r2SCAN+rVV10 predicts that Ag₂BeSiTe₄ (I4̄2m) has a shallow-donor binding energy in the hydrogenic effective-mass approximation of 30.8 meV, a hydrogenic donor radius of 20.3 Å and a static dielectric constant for point-charge screening of 11.5. r2SCAN+rVV10 predicts that Hg₂Cd₂ZnTe₅ (I4̄m2) has a shallow-donor binding energy in the hydrogenic effective-mass approximation of 3.0 meV, a hydrogenic donor radius of 163.2 Å and a static dielectric constant for point-charge screening of 14.7. r2SCAN gives Li₂GaBS₄ (I4̄) a shallow-donor binding energy in the hydrogenic effective-mass approximation of 126.8 meV, a hydrogenic donor radius of 7.6 Å and a static dielectric constant for point-charge screening of 7.5. r2SCAN gives Rb₂WO₄ (C2/m) a shallow-donor binding energy in the hydrogenic effective-mass approximation of 330.18 meV, a hydrogenic donor radius of 4.2 Å and a static dielectric constant for point-charge screening of 6.1. PBEsol gives Cs₃GaO₃ (C2/m) a shallow-donor binding energy in the hydrogenic effective-mass approximation of 32.0 meV, a hydrogenic donor radius of 14.9 Å and a static dielectric constant for point-charge screening of 16.1. r2SCAN+rVV10 predicts that chalcopyrite AgAlSe₂ (I4̄2d) has a shallow-donor binding energy in the hydrogenic effective-mass approximation of 33.5 meV, a hydrogenic donor radius of 25.8 Å and a static dielectric constant for point-charge screening of 8.3. r2SCAN gives Ba2AgScO4 (P4/mmm) a shallow-donor binding energy in the hydrogenic effective-mass approximation of 133.3 meV, a hydrogenic donor radius of 3.4 Å and a static dielectric constant for point-charge screening of 18.1. r2SCAN predicts that Hf₂(CN₂)N₂ (P3̄m1) has a shallow-donor binding energy in the hydrogenic effective-mass approximation of 60.2 meV, a hydrogenic donor radius of 6.8 Å and a static dielectric constant for point-charge screening of 17.3. r2SCAN predicts that SrCaSi (Pnma) has a shallow-donor binding energy in the hydrogenic effective-mass approximation of 8.5 meV, a hydrogenic donor radius of 33.6 Å and a static dielectric constant for point-charge screening of 24.5. r2SCAN gives Sn7SiO16 (Immm) a shallow-donor binding energy in the hydrogenic effective-mass approximation of 22.3 meV, a hydrogenic donor radius of 24.4 Å and a static dielectric constant for point-charge screening of 13.2. r2SCAN+rVV10 predicts that Ag₂GaAlSe₄ (I4̄) has a shallow-donor binding energy in the hydrogenic effective-mass approximation of 22.1 meV, a hydrogenic donor radius of 34.9 Å and a static dielectric constant for point-charge screening of 9.3. LDA predicts that Zn₃BeSe₄ (I4̄2m) has a shallow-donor binding energy in the hydrogenic effective-mass approximation of 21.0 meV, a hydrogenic donor radius of 35.9 Å and a static dielectric constant for point-charge screening of 9.5. r2SCAN predicts that InSiSe₃ (P3̄1m) has a shallow-donor binding energy in the hydrogenic effective-mass approximation of 19.7 meV, a hydrogenic donor radius of 32.3 Å and a static dielectric constant for point-charge screening of 11.5. r2SCAN+rVV10 gives NaGaP (C2/m) a shallow-donor binding energy in the hydrogenic effective-mass approximation of 17.8 meV, a hydrogenic donor radius of 27.5 Å and a static dielectric constant for point-charge screening of 14.4. r2SCAN+rVV10 gives NaSbTe₂ (R3̄m) a shallow-donor binding energy in the hydrogenic effective-mass approximation of 1.4 meV, a hydrogenic donor radius of 110.0 Å and a static dielectric constant for point-charge screening of 52.2. r2SCAN+rVV10 gives Ca₃Ga₂S₆ (R3̄m) a shallow-donor binding energy in the hydrogenic effective-mass approximation of 49.0 meV, a hydrogenic donor radius of 15.2 Å and a static dielectric constant for point-charge screening of 9.7. r2SCAN gives Be₂GeSiP₄ (I4̄) a shallow-donor binding energy in the hydrogenic effective-mass approximation of 44.9 meV, a hydrogenic donor radius of 15.5 Å and a static dielectric constant for point-charge screening of 10.3. r2SCAN gives BaSrGaTaO₆ (F4̄3m) a shallow-donor binding energy in the hydrogenic effective-mass approximation of 64.4 meV, a hydrogenic donor radius of 3.73 Å and a static dielectric constant for point-charge screening of 30.3. r2SCAN gives LiSi₃P₃ (Pbam) a shallow-donor binding energy in the hydrogenic effective-mass approximation of 74.9 meV, a hydrogenic donor radius of 7.0 Å and a static dielectric constant for point-charge screening of 12.4. r2SCAN+rVV10 predicts that zinc blende GaSb (F4̄3m) has a shallow-donor binding energy in the hydrogenic effective-mass approximation of 1.5 meV, a hydrogenic donor radius of 294.3 Å and a static dielectric constant for point-charge screening of 16.3. r2SCAN gives Sr₃Ga₂As₄ (C2/c) a shallow-donor binding energy in the hydrogenic effective-mass approximation of 18.8 meV, a hydrogenic donor radius of 21.8 Å and a static dielectric constant for point-charge screening of 17.5. r2SCAN+rVV10 gives Al₂SeS₂ (I4₁md) a shallow-donor binding energy in the hydrogenic effective-mass approximation of 133.7 meV, a hydrogenic donor radius of 8.2 Å and a static dielectric constant for point-charge screening of 6.6. r2SCAN gives brownmillerite Ba₂In₂O₅ a shallow-donor binding energy in the hydrogenic effective-mass approximation of 24.2 meV, a hydrogenic donor radius of 20.8 Å and a static dielectric constant for point-charge screening of 14.2. r2SCAN+rVV10 gives RbLaSe₄ (P4/nbm) a shallow-donor binding energy in the hydrogenic effective-mass approximation of 134.4 meV, a hydrogenic donor radius of 5.9 Å and a static dielectric constant for point-charge screening of 9.2. r2SCAN gives BePbP₂ (I4̄2d) a shallow-donor binding energy in the hydrogenic effective-mass approximation of 15.3 meV, a hydrogenic donor radius of 26.5 Å and a static dielectric constant for point-charge screening of 17.2. r2SCAN+rVV10 gives Ag₂MgSiTe₄ (I4̄2m) a shallow-donor binding energy in the hydrogenic effective-mass approximation of 22.3 meV, a hydrogenic donor radius of 32.9 Å and a static dielectric constant for point-charge screening of 9.8. r2SCAN gives AgCd2AlSe4 (I-42m) a shallow-donor binding energy in the hydrogenic effective-mass approximation of 21.7 meV, a hydrogenic donor radius of 35.2 Å and a static dielectric constant for point-charge screening of 9.4. r2SCAN gives K₂P (R3̄m) a shallow-donor binding energy in the hydrogenic effective-mass approximation of 46.5 meV, a hydrogenic donor radius of 15.6 Å and a static dielectric constant for point-charge screening of 10.0. r2SCAN gives Zn2In2O5 (R3m) a shallow-donor binding energy in the hydrogenic effective-mass approximation of 17.1 meV, a hydrogenic donor radius of 30.9 Å and a static dielectric constant for point-charge screening of 13.6. r2SCAN predicts that Ag₂In₂SiS₆ (Cc) has a shallow-donor binding energy in the hydrogenic effective-mass approximation of 38.6 meV, a hydrogenic donor radius of 19.1 Å and a static dielectric constant for point-charge screening of 9.9. r2SCAN+rVV10 gives Ba₅Hf₄S₁₃ (I4/mmm) a shallow-donor binding energy in the hydrogenic effective-mass approximation of 4.6 meV, a hydrogenic donor radius of 31.4 Å and a static dielectric constant for point-charge screening of 46.7. r2SCAN gives LuWN3 (C2/c) a shallow-donor binding energy in the hydrogenic effective-mass approximation of 129.3 meV, a hydrogenic donor radius of 3.88 Å and a static dielectric constant for point-charge screening of 14.6.